At the r2SCAN+rVV10 level, La2(C3H2O6)3·6H2O (R32) shows a field gradient Vzz (La) of -5.81 ×10²¹ V/m², a field gradient's asymmetry (La) of 0.00, a quadrupole coupling size (La) of 28.9 MHz and a highest NQR line (La) of 6.20 MHz.
At the r2SCAN+U level, NaUBr₅ (C2/c, no. 15) shows a mean Bader basin volume (Na) of 10.9 Å³, a mean Bader basin volume (U) of 20.4 Å³ and a mean Bader basin volume (Br) of 42.9 Å³.
At the r2SCAN+rVV10 level, PtV5Te12 (Cm) shows a net spin moment (with spin-orbit coupling) of 7.45 μB per formula unit.
According to r2SCAN, BaY3Ru (Pmma) has a plasma frequency of 1.97 eV, a rms Fermi velocity of 2.53 ×10⁵ m/s, a resistivity times mean free path of 35.6 ×10⁻¹⁶ Ω m², a lowest plasma frequency of 1.66 eV, a highest plasma frequency of 2.20 eV and a resistivity times mean free path along best axis of 30.7 ×10⁻¹⁶ Ω m².
According to r2SCAN, CoSbTe (P2/m, no. 10) has a mean Bader charge (Co) of -0.05 e, a mean Bader charge (Sb) of 0.12 e and a mean Bader charge (Te) of -0.07 e.
According to r2SCAN+rVV10, copper(I) azide (I4₁/amd, no. 141) has an electron effective mass of 0.45 electron masses.
At the r2SCAN level, Ag₅ZnGa (P4/mmm, no. 123) shows a unscreened plasma energy of free electrons of 8.11 eV, a least unscreened plasma energy over polarisations of 7.61 eV, a plasmonic quality −ε1/ε2 at 633 nm of 3.3, a sunlight absorbed by an opaque piece of 13 %, a daylight through a 10 nm film of 44 % and a width of hyperbolic range of 0.00 eV.
According to r2SCAN, CaPt(PO₄)₂ (P3̄, no. 147) has an energy above hull of 62 meV/atom, a cohesive energy of 5.24 eV/atom, a density of 5.10 g/cm³ and a formation energy with spin-orbit coupling of -2.145 eV/atom.
According to r2SCAN, NdCoSi3 (I4mm) has a permittivity at 633 nm (ε1) of 2.1 and a permittivity at 633 nm (ε2) of 26.
According to r2SCAN+U, Cs₃Na₂NpCl₉ (P3̄m1, no. 164) has a formation energy of -2.20 eV per atom.
According to r2SCAN, Ag2Zn9Ga (P4/mmm) has a states at the Fermi level of 0.29 per eV per atom.
According to r2SCAN, ScHf₄NbSi₄ (P4/m, no. 83) has an elastic constant (C11) of 299 GPa, an elastic constant (C12) of 68.6 GPa, an elastic constant (C13) of 95.0 GPa, an elastic constant (C33) of 224 GPa, an elastic constant (C44) of 121 GPa and an elastic constant (C66) of 89.1 GPa.
At the r2SCAN level, YAu₄In₃ (R3̄m, no. 166) shows a shear modulus of 10.1 GPa, a Young's modulus of 29.0 GPa, a Poisson ratio of 0.44, a density of 12 g/cm³, a hydrostatic bulk modulus of 65.9 GPa and a universal anisotropy index of 16.
According to r2SCAN+rVV10, Ba₆PdPt₂ (P3̄1m, no. 162) has a states at the Fermi level of 0.46 per eV per atom.
According to r2SCAN, SrRu₂Ge₂ (I4/mmm, no. 139) has an elastic constant (C11) of 189 GPa, an elastic constant (C12) of 56.0 GPa, an elastic constant (C13) of 48.0 GPa, an elastic constant (C33) of 102 GPa, an elastic constant (C44) of 54.5 GPa and an elastic constant (C66) of 78.6 GPa.
According to r2SCAN, scandium dihydrogen phosphate (R3c, no. 161) has a shear modulus of 26.2 GPa, a Young's modulus of 67.0 GPa, a Poisson ratio of 0.28, a density of 2.16 g/cm³, a hydrostatic bulk modulus of 50.1 GPa and a universal anisotropy index of 0.68.